r²SCAN run on non-crystalline In–Ga–Zn oxide with [In]:[Ga]:[Zn] = 10:1:1, O atom (bonded to 4 In; 2.78 Å from the defect) at an O vacancy (charge 0; the missing O was bonded to 3 In; nearest metals In at 1.9 Å, In at 2.0 Å, In at 2.3 Å, In at 3.5 Å and In at 3.8 Å) (remark: not checked against measurements; a learned potential made the glass; it may ionize in a larger cell; with the core hole its sign may differ) finished: initial-state chemical shift of the O 1s binding energy from its mean in the defect-free film = 0.20 eV, ΔE_B(O 1s, initial state) with respect to the same site in the defect-free cell = 0.29 eV
r²SCAN run on am-InGaZnO4, O atom (bonded to 1 In, 1 Ga and 2 Zn; 2.72 Å from the defect) at an O vacancy holding two H (charge +2; as one H on metal and a hydroxyl; the missing O was bonded to 1 In and 2 Ga; nearest metals Ga at 1.9 Å, Ga at 2.1 Å, In at 2.3 Å, Zn at 2.9 Å and Zn at 3.1 Å) (remark: not checked against measurements; a learned potential made the glass; includes a lasting rearrangement of the glass; without the cell's charged background, about 0.2 eV higher per unit of positive charge; with the core hole its sign may differ) finished: initial-state chemical shift of the O 1s binding energy from its mean in the defect-free film = 0.40 eV, ΔE_B(O 1s, initial state) with respect to the same site in the defect-free cell = 0.02 eV
r²SCAN run on amorphous In-Ga-Zn oxide (In:Ga:Zn = 1:1:2), O atom (bonded to 1 In, 1 Ga and 2 Zn; to 1 In, 1 Ga and 1 Zn without the defect; 3.84 Å from the defect) at interstitial H (charge +1; as a hydroxyl; nearest metals Zn at 2.3 Å, Zn at 2.5 Å, Ga at 2.5 Å, In at 2.9 Å and Ga at 3.0 Å) (remark: not checked against measurements; a learned potential made the glass; without the cell's charged background, about 0.2 eV higher per unit of positive charge; with the core hole its sign may differ) finished: initial-state chemical shift of the O 1s binding energy from its mean in the defect-free film = 0.73 eV, ΔE_B(O 1s, initial state) with respect to the same site in the defect-free cell = 0.92 eV
r²SCAN run on amorphous indium gallium oxide with an atomic In:Ga ratio of 1:2, O vacancy (charge +2) (remark: not checked against measurements; a learned potential made the glass; without the cell's charged background, about 0.2 eV higher per unit of positive charge; with the core hole its sign may differ; some sites include a lasting rearrangement of the glass) finished: O 1s core-level shift ΔE_B in the initial-state approximation, averaged over all O within 4 Å of the defect and referenced to those atoms without the defect (mean value for 8 sites) = 0.20 eV, initial-state O 1s core-level shift (CLS) in binding energy, averaged over O within a 4 Å radius of the defect versus the same atoms in the pristine host, lowest among 8 defect sites = -0.03 eV, initial-state O 1s binding energy shift (averaged over O atoms within 4 Å of the defect, relative to the same atoms in the defect-free structure, maximum of 8 sites) = 0.33 eV